Within r²SCAN+rVV10, Ga substituting for Si in ZrSiO4 [I41/amd] (1 in 6) is found to have a substitution energy of 6.37 eV. Within MACE-MPA-0 (machine-learned potential), an Y(Nb) center in WC-type niobium mononitride (1 of 18 replaced) is found to have a substitution energy of 0.78 eV. An O(N) center (site 2 of 2) in tantalum heminitride (Ta₂N) [P-31m, trigonal] (1 of 9 replaced) was studied in HSE06 hybrid DFT (remark: doubtful: it includes the strain energy of another functional's geometry), where its substitution energy equals -0.10 eV. Within DFT (PBEsol), a S(P) center in W₃P [C2, monoclinic] (1 of 8 replaced) is found to have a substitution energy of 1.28 eV. A Nb(Ta) center in tantalum monoarsenide (TaAs) [I4₁md, tetragonal] (1 of 18 replaced) was studied in r2SCAN meta-GGA, where its substitution energy equals -0.33 eV. Within r2SCAN meta-GGA, a Ru(Ca) center in K2NiF4-type C2S (1 of 10 replaced) is found to have a substitution energy of 7.92 eV. A Si(Al) center (next to 4 P) in ordered AlP₀.₇₅As₀.₂₅ [P-4m2, tetragonal] (1 of 16 replaced) was studied in DFT (PBEsol), where its substitution energy equals 1.49 eV. Within r²SCAN+SOC, a Br(S) center in AgCu₂TiS₄ [I-42m, tetragonal] (1 of 16 replaced) (remark: doubtful: it includes the strain energy of another functional's geometry) is found to have a substitution energy of -0.68 eV. A Bi(Ti) center in B11 TiAg (1 of 16 replaced) was studied in r²SCAN+SOC (remark: doubtful: it includes the strain energy of another functional's geometry), where its substitution energy equals 0.90 eV. Within PET-MAD-S 1.6 (machine-learned potential), a K(Ra) center in RaAs₃ [C2/m, monoclinic] (1 of 8 replaced) is found to have a substitution energy of 1.04 eV. Mn substituting for Hf (site 2 of 2) in Hf3TaRu4 [P4/mmm] (1 in 12) was studied in r²SCAN+rVV10 (remark: doubtful: it includes the strain energy of another functional's geometry), where its substitution energy equals 0.48 eV. Within DFT (PBEsol), an In(Si) center in Hf₄SiN₂ [Cmcm, orthorhombic] (1 of 4 replaced) is found to have a substitution energy of 1.99 eV. Within r2SCAN meta-GGA, Cl substituting for Se in Y3Se2 [P-3m1] (1 in 14) is found to have a substitution energy of 1.01 eV. Within DFT (PBEsol), a Fe(Ru) center in TaRuCoZn [F-43m, cubic] (1 of 8 replaced) is found to have a substitution energy of 0.38 eV. A Mn(Ru) center in RuZnSn₄ [I4/mcm, tetragonal] (1 of 4 replaced) was studied in r2SCAN meta-GGA, where its substitution energy equals 1.49 eV. A Ga(Sc) center (site 2 of 2) in Sc₂AlN₃ [Pmmn, orthorhombic] (1 of 16 replaced) was studied in PET-MAD-S 1.6 (machine-learned potential), where its substitution energy equals 4.08 eV. Within HSE06 hybrid DFT, a Sn(Bi) center in LiRuBi₂O₆ [P2₁/c, monoclinic] (1 of 8 replaced) (remark: not the ground state) is found to have a substitution energy of -1.13 eV. Within rev-vdW-DF2, a Ge(Sb) center in Ba₂Mg₄Sn₃Sb [P-4m2, tetragonal] (1 of 4 replaced) (remark: doubtful: it includes the strain energy of another functional's geometry) is found to have a substitution energy of 0.29 eV. A Ga(Ge) center in SrMg₆Ge₂ [P4/mmm, tetragonal] (1 of 8 replaced) was studied in BEEF-vdW, where its substitution energy equals 0.17 eV. A N(S) center (next to 1 Mo and 2 Nb) in NbMo₂ReS₈ [Pmm2, orthorhombic] (1 of 16 replaced) was studied in r²SCAN+D3(BJ), where its substitution energy equals 1.55 eV. An As(Se) center in TaMoS₃Se [R3m, rhombohedral] (1 of 4 replaced) was studied in OFR2 (remark: doubtful: it includes the strain energy of another functional's geometry), where its substitution energy equals 1.54 eV. Within DFT (PBEsol), a W(Ta) center in a sheet of PtTa₂Se₆ (1 of 6 replaced) is found to have a substitution energy of 1.47 eV. An Ag(Pd) center in Be₁₂Pd [I4/mmm, tetragonal] (1 of 4 replaced) was studied in r2SCAN meta-GGA, where its substitution energy equals 2.37 eV. Within r2SCAN meta-GGA, an Al(Zn) center in Mg₄Au₂Zn [R-3m, rhombohedral] (1 of 7 replaced) is found to have a substitution energy of 0.24 eV.